Compound & Symmetry & System & Method & Result \\
\hline
silicon carbide (SiC) & Aem2 & (010) face, slab: large & the study of adsorption in HSE06+D4 (starting from r2SCAN's structures) & HSE06-D4 E$_{ad}$ of H -0.74 eV \\
Al$_3$Ge$_2$K$_3$LiNa$_3$O$_{12}$ & P1 & - & r2SCAN meta-GGA & density 3.08 g cm⁻³; energy relative to competing phases 54 meV per atom; E$_{coh}$ 4.85 eV atom⁻¹ \\